Computed values

- wurtzite AlN, oxygen–zirconium complex (O_N–Zr_Al), charge 0, spin 1, about Cs symmetry, nucleus: Zr with 4 N at 2.10 to 2.69 Å and 1 O at 2.21 Å, part of the defect and with the most spin: HSE (remark: hardly checked against measurements for such a metal; the ground state is unsure; the orbital term is left out, and may be large; the isotropic part lacks core polarization) axial ⁹¹Zr hyperfine coupling b (A∥ = a + 2b) -7.02 MHz
- zircon (ZrSiO4), fluorine–phosphorus complex (F_O–P_Si), charge +1, spin 1/2, about Cs symmetry, nucleus: Zr with 7 O at 2.11 to 2.27 Å and 1 F at 2.23 Å, 3.53 Å from the atom with the most spin: DD-PBE0 on HSE06 geometries (remark: this charge is never the stable one; the isotropic part lacks core polarization) axial ⁹¹Zr hyperfine coupling b (A∥ = a + 2b) -1.94 MHz
- baddeleyite (ZrO2), calcium–hydrogen complex (Ca_Zr–H_i), charge 0, spin 1/2, about C1 symmetry, nucleus: Zr with 7 O at 2.07 to 2.23 Å, 3.56 Å from the atom with the most spin, mean of 2 alike: DD-PBE0 on HSE06 geometries (remark: this charge is never the stable one; the isotropic part lacks core polarization) axial ⁹¹Zr hyperfine coupling b (A∥ = a + 2b) -0.56 MHz
- ordered Hf0.5Zr0.5O2 (space group Pc), silicon–tungsten complex (Si_Hf–W_Hf), polar orthorhombic phase, Hf and Zr in alternate (001) planes, charge 0, spin 1, about C1 symmetry, nucleus: Zr with 7 O at 2.06 to 2.26 Å, 3.35 Å from the atom with the most spin: r²SCAN on HSE06 geometries (remark: hardly checked against measurements for such a metal; the isotropic part lacks core polarization; in a test radical the isotropic part was over 25% off the all-electron value) axial ⁹¹Zr hyperfine coupling b (A∥ = a + 2b) 0.35 MHz
- alpha-Al2O3, hafnium–zirconium complex (Hf_Al–Zr_Al), charge -1, spin 1/2, about C1 symmetry, nucleus: Zr with 6 O at 2.08 to 2.23 Å, part of the defect and with the most spin: PBEsol on HSE06 geometries (remark: hardly checked against measurements for such a metal; the orbital term is left out, and may be large; the isotropic part lacks core polarization) axial ⁹¹Zr hyperfine coupling b (A∥ = a + 2b) 13.3 MHz
- HfO2 (space group Pca21), zirconium–vacancy complex (Zr_Hf–V_O), charge -1, spin 1/2, on the O site with 4 Hf at a mean 2.18 Å, about C1 symmetry, nucleus: Zr with 6 O at 2.10 to 2.42 Å, part of the defect and with the most spin: HSE (remark: hardly checked against measurements for such a metal; the electron may be partly the host's own; the orbital term is left out, and may be large; the isotropic part lacks core polarization) axial ⁹¹Zr hyperfine coupling b (A∥ = a + 2b) 10.2 MHz